{"compound": "tetragonal Ga2AlP2Sb", "space_group": "I-4m2, No. 119", "method": "PBEsol", "remark": "without LO-TO splitting", "highest phonon wavenumber at q = 0 (without LO–TO splitting) [1/cm]": 410}
{"compound": "trigonal LuCuS2", "space_group": "P3m1, No. 156", "method": "PET-OMAD-S (machine-learned potential)", "remark": "without LO-TO splitting", "highest phonon wavenumber at q = 0 (without LO–TO splitting) [1/cm]": 325}